[optB88-vdW//r²SCAN+rVV10] amorphous Al₂O₃ surface with an OH density of 7.2 nm⁻², H2 adsorbed on a full inhibitor layer of hexamethyldisilazane (bound by SiMe3(NHSiMe3) + H* → SiC3H9* + SiC3H11N; 2.7 per nm²), surface cell area 1.11 nm² (remark: r2SCAN+rVV10 missed its lab check on layers' densities and losses; one patch of a glass that a learned potential made; the slab has a lower form): energy change on adsorption of the intact molecule (negative if bound) = -0.08 eV
[ωB97X-D3(BJ)] product complex of the gas-phase protolysis NiCp2 + HI → NiCpI + CpH, spin triplet: ΔS with respect to the free reactants at 298 K and 1 bar = -110.0 J/(mol K), total Hirshfeld charge of the reactant 1 fragment = 0.27 e, spin density summed over the first reactant's atoms = 1.87
[PBE0-D3(BJ)//ωB97X-D3(BJ)] dissociative electron capture by gaseous Si(O)HBr to give Si(O)H + Br⁻ (remark: not checked against measurements): 0 K thermochemical threshold energy = 0.46 eV
[PBEsol] trigonal SiO₂ (silica) (space group P3₁21), α-quartz phase, tensile loading in the [2-1-10] direction, remaining stresses relaxed to zero (remark: past the first instability in r2SCAN): σ_true (tension, ε = 35%) = 44.6 GPa, σ_true (tension, ε = 35.6%) = 45.2 GPa
[r²SCAN-D4//PBE0-D3(BJ)] the gas-phase reaction GaCl2(OtBu) → GaCl2(OH) + Me2C=CH2 (remark: not checked against measurements): ΔH‡_298K for a single step = 199.6 kJ/mol
[r²SCAN ΔSCF on r²SCAN+rVV10 geometries] bare TiN(100) surface, C atom (in C6H18N3Sn; bonded to 3 H and N; one of 6 alike) of reacted Sn(NMe2)4 (split into C6H18N3Sn (on Ti) and C2H6N (on Ti)), adsorption density 0.86 nm⁻² (remark: not checked against measurements; other products may be lower; the hole is probably overscreened in this small cell): vacuum-referenced C 1s binding-energy shift (using the adsorbate-free surface work function) relative to C bonded to 3 H and N in gaseous Sn(NMe2)4 = -2.04 eV, final-state (screening) part of the C 1s shift (relative to C bonded to 3 H and N in gaseous Sn(NMe2)4, after adding the adsorbate-free surface's work function) = -1.84 eV
[r2SCAN] amorphous indium gallium zinc oxide with an atomic ratio of In:Ga:Zn = 10:1:1, O atom (bonded to 5 In; to 4 In without the defect; 3.07 Å from the defect) at an O vacancy (charge 0; the missing O was bonded to 3 In; nearest metals In at 1.3 Å, In at 1.9 Å, In at 2.5 Å, In at 3.6 Å and In at 3.6 Å) (remark: such values missed their lab check; a learned potential made the glass; includes a lasting rearrangement of the glass): oxygen-17 quadrupolar coupling C_Q = -1.29 MHz, η (EFG) = 0.88
[PBEsol at r²SCAN's lattice] GaAs (gallium arsenide), Be_Ga, charge -1, Td symmetry, local vibrational mode: the only one, 3-fold degenerate: harmonic vibrational frequency (64-site supercell, single k-point) = 476 cm-1
[HSE06] 4H-SiC (space group P63mc), vacancy of C next to a vacancy of Si, 4H polytype, charge 0, spin 1, on the hexagonal site of Si and the quasi-cubic site of C, about Cs symmetry, nucleus: Si with 4 C at 1.83 to 1.90 Å, 1.83 Å from the atom with the most spin (remark: the ground state is unsure; the isotropic part lacks core polarization): ²⁹Si A-tensor principal component of least magnitude = 10.2 MHz, ²⁹Si principal hyperfine coupling constant (intermediate in magnitude) = 11.3 MHz, largest-magnitude principal value of the ²⁹Si hyperfine tensor = 12.3 MHz
[r²SCAN+rVV10//rev-vdW-DF2] the reaction RuO(Cp)* → RuO* + (Cp)* on Ru(10-15) (remark: this method puts whole depositions too far uphill): energy change of the surface reaction, each species adsorbed on its own = -0.45 eV
[transition-state theory on r²SCAN+rVV10] clean (111) surface of copper, reaction imidazole → N2C3H3* + H* (by N-H scission), at a gas pressure of 10 Pa, in a 0.88 nm² simulation cell (remark: this method missed its lab check on sticking probabilities; with estimated vibrations): log10 of the frequency factor for reaction of the adsorbed molecule in s⁻¹ at 250 °C = 12.6, log10(k/s⁻¹) from the adsorbed state at 250 °C = 2.7
[r²SCAN+rVV10] single Cr atom on a freestanding h-BN sheet, one layer thick, with a divacancy, saddle-point geometry for through-sheet diffusion: distance from the sheet's mid-plane = 0.00 angstrom, Bader charge on the Cr atom = 1.18 e, Hirshfeld magnetic moment of Cr = 3.37 μ_B, total spin moment of the cell = 4 μ_B, shortest Cr–N interatomic distance = 1.84 angstrom, shortest Cr–B interatomic distance = 2.07 angstrom
[B3LYP-D4/C-PCM with no outer waters] aqueous [In(C3H4N2)(OH)(H2O)4]²⁺, octahedral, singlet, ligand bound by 1 ring N, protonated at ring N; ligand, in any protonation state: pyrazole: bond distance d(O–H) for the H with the most positive atomic charge = 0.973 angstrom, vibrational ZPE = 481.7 kJ/mol, CN_In = 6
[r²SCAN on HSE06 geometries] Si (silicon), nearest-neighbor Zn_Si–As_Si pair, charge 0, spin 1/2, about Cs symmetry, nucleus: Si with 4 Si at 2.36 to 2.37 Å, 3.83 Å from the atom with the most spin, mean of 2 alike: Voronoi spin population of the atom = 0.029 electrons
[ωB97M-V//ωB97X-D3(BJ)] dissociative ionization of gaseous SnF₂ into SnF + F⁺ + 2 e⁻ by electron impact (remark: not checked against measurements): 0 K thermochemical threshold energy = 22.64 eV
[r2SCAN] cubic HfC (hafnium carbide) (space group Fm-3m), vacancy-mediated migration of Cu, occupying the Hf lattice site, associated with a missing Hf atom: QTAIM charge of Cu in the ground-state configuration = 0.37 e, m_Cu, lowest-energy state = 0.0 μ_B, ΔV_rel (ground state) = -6.1 Å3, minimum Cu-C distance in the ground state = 2.14 angstrom
[r2SCAN] amorphous indium gallium zinc oxide with an atomic ratio of In:Ga:Zn = 3:1:1, O atom (bonded to 2 In and 2 Zn; 3.45 Å from the defect) at interstitial H (charge -1; as a hydroxyl; nearest metals In at 2.5 Å, In at 2.6 Å, In at 2.7 Å, Zn at 2.8 Å and In at 2.8 Å) (remark: not checked against measurements; a learned potential made the glass; metals trap two of the electrons, and in HSE06 such forms are almost never as stable as charge +1; includes a lasting rearrangement of the glass; without the cell's charged background, about 0.2 eV higher per unit of positive charge; with the core hole its sign may differ): initial-state O 1s core-level shift (CLS) from the mean O binding energy in the defect-free film = 0.16 eV, initial-state ΔBE(O 1s) vs. the same atom without the defect = 0.41 eV
[r²SCAN+rVV10] Hf₀.₅Zr₀.₅O₂ in the polar orthorhombic Pca2_1 structure with La replacing 3.12% and Gd replacing 3.12% of the cations, charge-balanced by vacancies on 1.56% of the O sites, stress-free, Hf₁₅Zr₁₅LaGdO₆₃ SQS supercell, one configuration: effective number of nearest neighbors of Gd = 6.8, average bond length of Gd = 2.296 angstrom, effective number of nearest neighbors of O = 3.4, average bond length of O = 2.142 angstrom
[HSE06 on r²SCAN geometries] amorphous In-Zn oxide (In:Zn = 1:2), H atom (neighbours Zn at 2.16 Å (which has 5 O); nearest O at 2.24 and 2.46 Å) with the most spin in its sphere at interstitial H (charge 0; as H on metal; nearest metals Zn at 2.2 Å, In at 2.5 Å, In at 2.6 Å, In at 2.9 Å and Zn at 3.0 Å) (remark: a learned potential made the glass; the structure isn't a minimum in HSE06; this form is never the stable one in HSE06): local s spin magnetization inside the PAW sphere = 0.319 electrons
[HSE06 on r²SCAN geometries] amorphous In-Ga-Zn oxide (In:Ga:Zn = 2:2:1), O atom (bonded to 4 In; 3.26 Å from the defect) at interstitial H (charge -1; as H on metal; nearest metals In at 1.9 Å, In at 2.0 Å, Ga at 2.6 Å, Ga at 3.1 Å and In at 3.1 Å) (remark: such values missed their lab check; a learned potential made the glass; usually not the lowest form at this charge): oxygen-17 quadrupolar coupling C_Q = 2.70 MHz
[rev-vdW-DF2] reaction Mo(Cp)* + O* → Mo* + cyclo[CH(O)CHCHCHCH]* on Mo(111) (remark: this method puts whole depositions too far uphill): energy change of the surface reaction, each species adsorbed on its own = 1.90 eV
[HSE06] trivalent Si (bonded to one Ge, one O and one Si) with added H near the interface of the HfO₂/SiO₂ gate dielectric with strained Si₀.₇₅Ge₀.₂₅(001) lattice-matched to Si, 0.6 Å from interface 1 into the Si₀.₇₅Ge₀.₂₅, whose upper (001) face abuts SiO₂ (remark: one site in one model): net spin magnetic moment in charge state 0 = 0.00 μ_B
[HSE06 on r²SCAN geometries] amorphous indium gallium zinc oxide with an atomic ratio of In:Ga:Zn = 3:2:1, O atom (bonded to 1 In, 2 Ga and 1 Zn; 3.64 Å from the defect) at interstitial H (charge -1; as a hydroxyl; nearest metals Zn at 2.6 Å, Ga at 2.6 Å, In at 2.8 Å, Ga at 2.9 Å and Zn at 3.3 Å) (remark: such values missed their lab check; a learned potential made the glass; metals trap two of the electrons, and in HSE06 such forms are almost never as stable as charge +1; includes a lasting rearrangement of the glass): oxygen-17 quadrupolar coupling C_Q = 3.16 MHz
[ωB97M-V//ωB97X-D3(BJ)] the gas-phase dissociation InMe2(acac) → InMe(acac) + CH3, acac: acetylacetonato (remark: not checked against measurements): bond dissociation energy at 0 K = 2.85 eV